{"compound": "amorphous GeSe2", "system": "one H2 molecule, at one cell's bottleneck, centred 2.59 Å from the nearest atom of the undisturbed glass, closest contact H to Se 2.77 Å, at the transition state", "method": "r2SCAN+rVV10", "remark": "a learned potential made the glass", "Bader charge of the molecule [e]": -0.03, "bond length in the molecule [Å]": 0.746, "largest displacement of an atom of the glass [Å]": 0.38, "strain energy of the glass [eV]": 0.11}